Within DD-PBE0 on HSE06 geometries, a Cl_O center in cubic O3Y2 (Ia-3) (charge 0, spin 1/2, about C1 symmetry, nucleus: Y with 5 O at 2.18 to 2.44 Å and 1 Cl at 2.64 Å, with the most spin) (remark: hardly checked against measurements for such a metal; the orbital term is left out, and may be large; the isotropic part lacks core polarization) is found to have an isotropic hyperfine constant a of yttrium-89 of -88.8 MHz and a ⁸⁹Y dipolar hyperfine coupling constant T (A∥ = A_iso + 2T) of -4.95 MHz.

Within HSE06 hybrid DFT, the Y_Hf-V_O complex in hafnium oxide HfO2 (Pca21) (charge 0, spin 1/2, on the O site with 3 Hf at a mean 2.10 Å, about C1 symmetry, nucleus: Y with 7 O at 2.21 to 3.01 Å, part of the defect, 3.79 Å from the atom with the most spin) (remark: hardly checked against measurements for such a metal; the electron may be partly the host's own; the isotropic part lacks core polarization) is found to have an isotropic hyperfine constant a of yttrium-89 of -75.0 MHz and a ⁸⁹Y dipolar hyperfine coupling constant T (A∥ = A_iso + 2T) of -6.38 MHz.